crystal, symmetry, case, theory, volume [Å³/atom]
ScSi2NbO8, No. 119, -, DFT-r2SCAN, 10.4
Ti2VMoC4, P2/m, -, PET-MAD-S 1.6 (machine-learned potential), 9.9
AlB2P2As, I-4m2, -1% biaxial strain in the (001) plane, DFT-PBEsol, 14.8
Sc2HfO, No. 194, -, DFT-HSE06, 17.2